monoclinic HfO2, (In_Hf–Ti_Hf) defect complex, most stable geometry for each charge state | DFT-HSE06 (remark: the pair may not be bound; the supercell may bias an open shell's anisotropy; not checked against measurements) | slope of defect formation energy vs. (001) biaxial tensile strain, charge state -2, Fermi level at VBM -69 meV/% | strain coefficient of the formation energy for uniaxial stress along [100], tension positive, charge state q = -2, EF = VBM -83 meV/%
baddeleyite (O2Zr), (Ga_Zr–Nb_Zr) defect complex, most stable geometry for each charge state | DFT-r2SCAN (remark: the supercell may bias an open shell's anisotropy; not checked against measurements) | slope of defect formation energy vs. (001) biaxial tensile strain, charge state -1, Fermi level at VBM 147 meV/% | strain coefficient of the formation energy for uniaxial stress along [100], tension positive, charge state q = -1, EF = VBM -12 meV/%
A-La2O3, (Ge_La–O_i) defect complex, most stable geometry for each charge state | DD-r²SCAN (remark: the supercell may bias an open shell's anisotropy; not checked against measurements) | slope of defect formation energy vs. (001) biaxial tensile strain, charge state +2, Fermi level at VBM 196 meV/% | lowest slope of formation energy vs. tensile strain among defect orientations, uniaxial stress along [100], charge +2, Fermi level at the valence band maximum -29 meV/% | maximum strain derivative of the defect formation energy over orientations, uniaxial tension along [100], charge state +2, Fermi level at the VBM 85 meV/%
α-Al2O3 (R-3c, no. 167), (Mg_Al–Zr_Al) defect complex, most stable geometry for each charge state | DD-r²SCAN (remark: the supercell may bias an open shell's anisotropy; not checked against measurements) | slope of defect formation energy vs. (001) biaxial tensile strain, charge state +1, Fermi level at VBM -390 meV/% | lowest slope of formation energy vs. tensile strain among defect orientations, uniaxial stress along [100], charge +1, Fermi level at the valence band maximum -143 meV/% | maximum strain derivative of the defect formation energy over orientations, uniaxial tension along [100], charge state +1, Fermi level at the VBM -132 meV/%
monoclinic Ga2O3, (Ca_Ga–Li_Ga) defect complex, most stable geometry for each charge state | DD-r²SCAN (remark: the supercell may bias an open shell's anisotropy; not checked against measurements) | dE_f/dε for biaxial strain in the (001) plane, tension positive, q = 0 -296 meV/% | strain coefficient of the formation energy for uniaxial stress along [100], tension positive, charge state q = 0 -97 meV/%
quartz (O2Si) (P3221, no. 154), (Hf_Si–S_O) defect complex, most stable geometry for each charge state | DFT-r2SCAN (remark: the supercell may bias an open shell's anisotropy; not checked against measurements) | slope of defect formation energy vs. (001) biaxial tensile strain, charge state +1, Fermi level at VBM -105 meV/% | lowest slope of formation energy vs. tensile strain among defect orientations, uniaxial stress along [100], charge +1, Fermi level at the valence band maximum -95 meV/% | maximum strain derivative of the defect formation energy over orientations, uniaxial tension along [100], charge state +1, Fermi level at the VBM 49 meV/%
rhombohedral AlLaO3 (R-3c, no. 167), Fe_Al defect, most stable geometry for each charge state | DD-r²SCAN (remark: rough, as the host's stress is far from linear; the supercell may bias an open shell's anisotropy; not checked against measurements) | slope of defect formation energy vs. (001) biaxial tensile strain, charge state -1, Fermi level at VBM -268 meV/% | strain coefficient of the formation energy for uniaxial stress along [100], tension positive, charge state q = -1, EF = VBM -63 meV/%
beta-N4Si3, (Mg_Si–P_Si) defect complex, most stable geometry for each charge state | DFT-HSE06 (remark: the supercell may bias an open shell's anisotropy; not checked against measurements) | dE_f/dε for biaxial strain in the (001) plane, tension positive, q = 0 -156 meV/% | rate of change of the formation energy with uniaxial-stress tensile strain along [100], q = 0, lowest value over orientations -75 meV/% | highest slope of formation energy vs. tensile strain among defect orientations, uniaxial stress along [100], charge 0 -13 meV/%
cassiterite (O2Sn), (Nb_Sn–Zn_Sn) defect complex, most stable geometry for each charge state | DD-r²SCAN (remark: the supercell may bias an open shell's anisotropy; not checked against measurements) | dE_f/dε for biaxial strain in the (001) plane, tension positive, q = 0 -45 meV/% | strain coefficient of the formation energy for uniaxial stress along [100], tension positive, charge state q = 0 -9 meV/%
cuprite Cu2O, (N_O–N_O) defect complex, most stable geometry for each charge state | DFT-HSE06 (remark: the supercell may bias an open shell's anisotropy; not checked against measurements) | lowest (most negative or least positive) strain derivative of the formation energy among defect orientations, (001) biaxial tension, charge state -1, Fermi level at the valence band maximum -21 meV/% | (dE_f/dε_∥)_max over orientations, (001) biaxial strain, tension positive, q = -1, EF = E_VBM 24 meV/% | lowest slope of formation energy vs. tensile strain among defect orientations, uniaxial stress along [110], charge -1, Fermi level at the valence band maximum -7 meV/% | maximum strain derivative of the defect formation energy over orientations, uniaxial tension along [110], charge state -1, Fermi level at the VBM 8 meV/%
ZrSiO4 (I41/amd), N on O's site next to P on Si's site, in its lowest form at each charge | DFT-r2SCAN (remark: the supercell may bias an open shell's anisotropy; not checked against measurements) | slope of defect formation energy vs. (001) biaxial tensile strain, charge state +1, Fermi level at VBM -41 meV/% | lowest slope of formation energy vs. tensile strain among defect orientations, uniaxial stress along [100], charge +1, Fermi level at the valence band maximum -33 meV/% | maximum strain derivative of the defect formation energy over orientations, uniaxial tension along [100], charge state +1, Fermi level at the VBM -7 meV/%
ordered Hf0.5Zr0.5O2 (Pc, no. 7), (C_O–Y_Zr) defect complex, alloy with ordered site occupancies, energetically preferred defect structure taken separately for each charge | DFT-HSE06 (remark: the supercell may bias an open shell's anisotropy; not checked against measurements) | slope of defect formation energy vs. (001) biaxial tensile strain, charge state +2, Fermi level at VBM -216 meV/% | strain coefficient of the formation energy for uniaxial stress along [100], tension positive, charge state q = +2, EF = VBM -69 meV/%
alpha-quartz GeO2, (Al_Ge–P_Ge) defect complex, most stable geometry for each charge state | DFT-HSE06 (remark: the supercell may bias an open shell's anisotropy; not checked against measurements) | slope of defect formation energy vs. (001) biaxial tensile strain, charge state +1, Fermi level at VBM 28 meV/% | lowest slope of formation energy vs. tensile strain among defect orientations, uniaxial stress along [100], charge +1, Fermi level at the valence band maximum -1 meV/% | maximum strain derivative of the defect formation energy over orientations, uniaxial tension along [100], charge state +1, Fermi level at the VBM 23 meV/%
c-In2O3, (Zn_In–Zr_In) defect complex, most stable geometry for each charge state | DFT-HSE06 (remark: the supercell may bias an open shell's anisotropy; not checked against measurements) | lowest (most negative or least positive) strain derivative of the formation energy among defect orientations, (001) biaxial tension, charge state +1, Fermi level at the valence band maximum 8 meV/% | (dE_f/dε_∥)_max over orientations, (001) biaxial strain, tension positive, q = +1, EF = E_VBM 66 meV/% | lowest slope of formation energy vs. tensile strain among defect orientations, uniaxial stress along [110], charge +1, Fermi level at the valence band maximum 1 meV/% | maximum strain derivative of the defect formation energy over orientations, uniaxial tension along [110], charge state +1, Fermi level at the VBM 31 meV/%
tetragonal HfO4Si (I41/amd, no. 141), Fe_Hf defect, most stable geometry for each charge state | DD-r²SCAN (remark: the spin is unsure; the supercell may bias an open shell's anisotropy; not checked against measurements) | dE_f/dε for biaxial strain in the (001) plane, tension positive, q = 0 100 meV/% | rate of change of the formation energy with uniaxial-stress tensile strain along [100], q = 0, lowest value over orientations 28 meV/% | highest slope of formation energy vs. tensile strain among defect orientations, uniaxial stress along [100], charge 0 67 meV/%
MgO, (Sc_Mg–V_Mg) defect complex, most stable geometry for each charge state | HSEsol (remark: the supercell may bias an open shell's anisotropy; not checked against measurements) | lowest (most negative or least positive) strain derivative of the formation energy among defect orientations, (001) biaxial tension, charge state +1, Fermi level at the valence band maximum -78 meV/% | (dE_f/dε_∥)_max over orientations, (001) biaxial strain, tension positive, q = +1, EF = E_VBM -62 meV/% | lowest slope of formation energy vs. tensile strain among defect orientations, uniaxial stress along [110], charge +1, Fermi level at the valence band maximum -37 meV/% | maximum strain derivative of the defect formation energy over orientations, uniaxial tension along [110], charge state +1, Fermi level at the VBM -25 meV/%
fluorite CaF2, (La_Ca–Na_Ca) defect complex, most stable geometry for each charge state | DD-r²SCAN (remark: the supercell may bias an open shell's anisotropy; not checked against measurements) | lowest (most negative or least positive) strain derivative of the formation energy among defect orientations, (001) biaxial tension, charge state -1, Fermi level at the valence band maximum -162 meV/% | (dE_f/dε_∥)_max over orientations, (001) biaxial strain, tension positive, q = -1, EF = E_VBM -115 meV/% | lowest slope of formation energy vs. tensile strain among defect orientations, uniaxial stress along [110], charge -1, Fermi level at the valence band maximum -53 meV/% | maximum strain derivative of the defect formation energy over orientations, uniaxial tension along [110], charge state -1, Fermi level at the VBM -28 meV/%
sinoite (N2OSi2), vanadium substituting for Si, most stable geometry for each charge state | DFT-r2SCAN (remark: the supercell may bias an open shell's anisotropy; not checked against measurements) | slope of defect formation energy vs. (001) biaxial tensile strain, charge state -1, Fermi level at VBM -204 meV/% | strain coefficient of the formation energy for uniaxial stress along [100], tension positive, charge state q = -1, EF = VBM -113 meV/%